First-principles data

CaP₂Rh₂ [I4/mmm, tetragonal], geometry optimized at the r²SCAN level by r2SCAN with spin–orbit coupling + Boltzmann transport with a constant mean free path (remark: the same calculation in r2SCAN missed its lab check; so anisotropic that a polycrystal's value can lie far from the mean) -> ordinary Hall coefficient R0 at 295 K in a weak field parallel to a (negative for electron-like carriers) 0.191 ×10⁻¹⁰ m³/C, 295 K low-field ordinary Hall coefficient (B along c, electrons negative, holes positive) 1.66 ×10⁻¹⁰ m³/C, low-field ordinary Hall constant at 295 K, averaged over field directions (positive if hole-like) 0.680 ×10⁻¹⁰ m³/C
BaGe₃Ir [I4mm, tetragonal], geometry optimized at the r²SCAN level by LAK + Boltzmann transport with a constant relaxation time (remark: the same calculation in r2SCAN missed its lab check on Hall coefficients for a constant mean free path; the mean Hall coefficient's sign depends on the scattering that is assumed) -> ordinary Hall coefficient R0 at 295 K in a weak field parallel to a (negative for electron-like carriers) 2.16 ×10⁻¹⁰ m³/C, 295 K low-field ordinary Hall coefficient (B along c, electrons negative, holes positive) 5.85 ×10⁻¹⁰ m³/C, low-field ordinary Hall constant at 295 K, averaged over field directions (positive if hole-like) 3.39 ×10⁻¹⁰ m³/C
Heusler AlCu₂Hf [Fm-3m, cubic], geometry optimized at the r²SCAN level by r2SCAN with spin–orbit coupling + Boltzmann transport with a constant mean free path (remark: the same calculation in r2SCAN missed its lab check) -> ordinary RH at 295 K (low-field limit, negative if electron-like) -2.25 ×10⁻¹⁰ m³/C
filled skutterudite BaGe₁₂Pt₄, geometry optimized at the r²SCAN level by r2SCAN + Boltzmann transport with a constant mean free path (remark: this method missed its lab check) -> ordinary RH at 295 K (low-field limit, negative if electron-like) 4.51 ×10⁻¹⁰ m³/C
CrB-type GeY, crystal structure from r2SCAN, cell edges c, a, b in order of increasing length by r2SCAN with spin–orbit coupling + Boltzmann transport with a constant mean free path (remark: the same calculation in r2SCAN missed its lab check; a component's sign depends on the scattering that is assumed; so anisotropic that a polycrystal's value can lie far from the mean) -> ordinary Hall coefficient R0 at 295 K in a weak field parallel to a (negative for electron-like carriers) -0.183 ×10⁻¹⁰ m³/C, weak-field ordinary Hall coefficient at 295 K with the magnetic field along the b axis 2.07 ×10⁻¹⁰ m³/C, 295 K low-field ordinary Hall coefficient (B along c, electrons negative, holes positive) 5.61 ×10⁻¹⁰ m³/C, low-field ordinary Hall constant at 295 K, averaged over field directions (positive if hole-like) 2.50 ×10⁻¹⁰ m³/C
Li₂Sr₃ [P4₂/mnm, tetragonal], geometry optimized at the r²SCAN level by PBEsol + Boltzmann transport with a constant mean free path (remark: the same calculation in r2SCAN missed its lab check; the structure isn't fully relaxed; the mean Hall coefficient's sign depends on the scattering that is assumed) -> ordinary Hall coefficient R0 at 295 K in a weak field parallel to a (negative for electron-like carriers) 11.8 ×10⁻¹⁰ m³/C, 295 K low-field ordinary Hall coefficient (B along c, electrons negative, holes positive) -12.8 ×10⁻¹⁰ m³/C, low-field ordinary Hall constant at 295 K, averaged over field directions (positive if hole-like) 3.58 ×10⁻¹⁰ m³/C
AsPd₂ [P-62m, hexagonal], geometry optimized at the r²SCAN level by LAK + Boltzmann transport with a constant mean free path (remark: the same calculation in r2SCAN missed its lab check) -> ordinary Hall coefficient R0 at 295 K in a weak field parallel to a (negative for electron-like carriers) -0.273 ×10⁻¹⁰ m³/C, 295 K low-field ordinary Hall coefficient (B along c, electrons negative, holes positive) -0.037 ×10⁻¹⁰ m³/C, low-field ordinary Hall constant at 295 K, averaged over field directions (positive if hole-like) -0.195 ×10⁻¹⁰ m³/C
HfCu2P2 [P-3m1], r2SCAN structure by LAK + Boltzmann transport with a constant relaxation time (remark: the same calculation in r2SCAN missed its lab check on Hall coefficients for a constant mean free path; the mean Hall coefficient's sign depends on the scattering that is assumed) -> ordinary Hall coefficient R0 at 295 K in a weak field parallel to a (negative for electron-like carriers) -4.57 ×10⁻¹⁰ m³/C, 295 K low-field ordinary Hall coefficient (B along c, electrons negative, holes positive) 30.3 ×10⁻¹⁰ m³/C, low-field ordinary Hall constant at 295 K, averaged over field directions (positive if hole-like) 7.05 ×10⁻¹⁰ m³/C
ZrPd [Cmcm], r2SCAN structure, axes a < c < b by PBEsol + Boltzmann transport with a constant relaxation time (remark: the same calculation in r2SCAN missed its lab check on Hall coefficients for a constant mean free path; the lattice has imaginary phonons at 295 K in one or more functionals) -> ordinary Hall coefficient R0 at 295 K in a weak field parallel to a (negative for electron-like carriers) -5.40 ×10⁻¹⁰ m³/C, weak-field ordinary Hall coefficient at 295 K with the magnetic field along the b axis -0.136 ×10⁻¹⁰ m³/C, 295 K low-field ordinary Hall coefficient (B along c, electrons negative, holes positive) -3.79 ×10⁻¹⁰ m³/C, low-field ordinary Hall constant at 295 K, averaged over field directions (positive if hole-like) -3.11 ×10⁻¹⁰ m³/C
CdPb₃Zr₅ [P6₃/mcm, hexagonal], geometry optimized at the r²SCAN level by PBEsol + Boltzmann transport with a constant mean free path (remark: the same calculation in r2SCAN missed its lab check; so anisotropic that a polycrystal's value can lie far from the mean) -> ordinary Hall coefficient R0 at 295 K in a weak field parallel to a (negative for electron-like carriers) -4.36 ×10⁻¹⁰ m³/C, 295 K low-field ordinary Hall coefficient (B along c, electrons negative, holes positive) 17.8 ×10⁻¹⁰ m³/C, low-field ordinary Hall constant at 295 K, averaged over field directions (positive if hole-like) 3.03 ×10⁻¹⁰ m³/C
PtSn4-type IrSn₄, crystal structure from r2SCAN, cell edges c, a, b in order of increasing length by HSE06 + Boltzmann transport with a constant mean free path (remark: the same calculation in r2SCAN missed its lab check) -> ordinary Hall coefficient R0 at 295 K in a weak field parallel to a (negative for electron-like carriers) 5.75 ×10⁻¹⁰ m³/C, weak-field ordinary Hall coefficient at 295 K with the magnetic field along the b axis 4.36 ×10⁻¹⁰ m³/C, 295 K low-field ordinary Hall coefficient (B along c, electrons negative, holes positive) 5.30 ×10⁻¹⁰ m³/C, low-field ordinary Hall constant at 295 K, averaged over field directions (positive if hole-like) 5.14 ×10⁻¹⁰ m³/C
HgMg₃ [P6₃/mmc, hexagonal], geometry optimized at the r²SCAN level by r2SCAN + Boltzmann transport with a constant relaxation time (remark: this method missed its lab check on Hall coefficients for a constant mean free path; a component's sign depends on the scattering that is assumed) -> ordinary Hall coefficient R0 at 295 K in a weak field parallel to a (negative for electron-like carriers) -5.28 ×10⁻¹⁰ m³/C, 295 K low-field ordinary Hall coefficient (B along c, electrons negative, holes positive) 1.87 ×10⁻¹⁰ m³/C, low-field ordinary Hall constant at 295 K, averaged over field directions (positive if hole-like) -2.90 ×10⁻¹⁰ m³/C